DFT results

With HSE06, we obtain for a neutral carbon-site vacancy (next to 3 Nb and 3 V) in Nb4VC2N3 (space group P3m1) (40 atoms/cell) a density of states within about 0.4 eV of the Fermi level of 0.338 states/eV per atom.

Calculations on a silicon substitutional on carbon (6-fold site) in UCrC2 (space group Pnma) (1-in-16 replacement) with HSE12 yield a density of states within about 0.4 eV of the Fermi level of 0.364 states/eV per atom.

Calculations on VMn2As (space group Fm-3m) with PBEsol yield a lattice constant a of 5.655 Å, a density of 8.658 g/cm³, a mean distance to the nearest neighbour of 2.449 Å and a shortest distance between two atoms of 2.449 Å.

With r2SCAN, we obtain for a lead substitutional on copper in Cu3Sn (space group P63/mmc) (1-in-18 replacement) a lattice constant a of 5.705 Å, a lattice constant c of 4.271 Å, a mean distance from the doped site to its 12 nearest neighbours of 2.926 Å and a change in volume per atom of 6.804 %.

With PBEsol, we obtain for Fe4RhNi3 (space group Pmma) a density of states within about 0.4 eV of the Fermi level of 1.141 states/eV per atom, a spin polarisation near the Fermi level of -8.76 % and a largest spin moment on one atom of 2.588 μB.

With HSE06, we obtain for a ruthenium substitutional on niobium in A15 Nb3Si (1-in-24 replacement) a density of states within about 0.4 eV of the Fermi level of 0.757 states/eV per atom.

With HISS, we obtain for a neutral scandium-site vacancy in Sc2Pt9Zn (space group P4/mmm) (24 atoms/cell) a density of states within about 0.4 eV of the Fermi level of 0.604 states/eV per atom.

Calculations on NbRuN (space group P4/nmm) with HSE06 yield a bulk modulus of 316 GPa.

Calculations on the (100) surface of Sc2Zn (space group I4/mmm) (6.5-Å-thick slab) with HSE06 (remark: doubtful: it includes the strain energy of another functional's geometry) yield a surface energy of 1.39 J/m².

Calculations on neutral aluminum on the magnesium site in MgLaGa2Al (space group I-4m2) (25-atom supercell, referenced to the pure elements) with PBEsol yield a defect formation energy of -0.09 eV.

Calculations on an arsenic substitutional on aluminum in Ta2AlC MAX phase (space group P63/mmc) (1-in-8 replacement) with r2SCAN yield a density of states within about 0.4 eV of the Fermi level of 0.357 states/eV per atom.

With HSE06, we obtain for the (111) surface of RhNi3 (space group Pm-3m) (4.1-Å-thick slab) (remark: doubtful: the run may have ended in a false, metastable or unconverged electronic or spin state) a density of states within about 0.2 eV of the Fermi level of 0.275 states/eV per atom, a spin polarisation near the Fermi level of -9.77 % and a largest spin moment on one atom of 1.194 μB.

With vdW-DF-cx, we obtain for neutral iridium on the titanium site in TiTaIr2 (space group P4/mmm) (32 atoms/cell) a density of states within about 0.4 eV of the Fermi level of 0.585 states/eV per atom.

With PBEsol, we obtain for the (0001) surface of CdSb2 (space group P-3m1) (16.4-Å-thick slab) a work function of 4.95 eV.

With HSE06, we obtain for the (110) surface of PtPdCu2 (space group Fm-3m) (6.3-Å-thick slab) (remark: doubtful: it includes the strain energy of another functional's geometry) a surface energy of 1.53 J/m².

With PBEsol, we obtain for VCo2Ga3 (space group P4/mmm) a lattice constant a of 2.784 Å, a lattice constant c of 9.419 Å, a density of 8.595 g/cm³, a mean distance to the nearest neighbour of 2.486 Å and a shortest distance between two atoms of 2.449 Å.

Calculations on the (100) surface of Ta3Mo (space group C2/m) (13.8-Å-thick slab) with HSE06 yield a density of states within about 0.2 eV of the Fermi level of 0.870 states/eV per atom.

Calculations on a (001) surface slab of MoPt6Ni5 (~11 Å slab cut parallel to the {110} planes of the tetragonal parent structure) with PBEsol yield a lattice constant a of 3.799 Å, a lattice constant b of 7.276 Å, a mean distance to the nearest neighbour of 2.566 Å and a height between the outermost atoms of 9.437 Å.

With SCAN+rVV10, we obtain for YScInN3 (space group Pmmn) a computed band gap of 1.60 eV.

With PBEsol, we obtain for Ca2AgIn (space group Fm-3m) a density of states within about 0.2 eV of the Fermi level of 0.644 states/eV per atom, a mean Fermi velocity of 6.606 10⁵ m/s, a shear modulus (Hill average) of 19.11 GPa, a Young's modulus (Hill average) of 49.62 GPa, an elastic constant C11 of 51.63 GPa and an elastic constant C12 of 35.64 GPa.

Calculations on xenotime-type ScAsO4 with r2SCAN yield an elastic constant C33 of 369.4 GPa, an elastic constant C44 of 87.05 GPa, a Poisson's ratio (Hill average) of 0.295, a longitudinal speed of sound in a polycrystal of 7.798 km/s, a transverse speed of sound in a polycrystal of 4.207 km/s and an elastic Debye temperature of 616.8 K.

Calculations on Si substituting for Pd in L12 TiPd3 (space group Pm-3m) (1 in 24) with r2SCAN yield a density of states within about 0.4 eV of the Fermi level of 1.018 states/eV per atom.

Calculations on an arsenic substitutional on phosphorus in Ni8In2P (space group P4/mmm) (1-in-4 replacement) with SG4 yield a density of states within about 0.4 eV of the Fermi level of 0.880 states/eV per atom.

With r2SCAN, we obtain for the (001) surface of Pd8Al (space group I4/mmm) (7.7-Å-thick slab) a density of states within about 0.2 eV of the Fermi level of 1.116 states/eV per atom.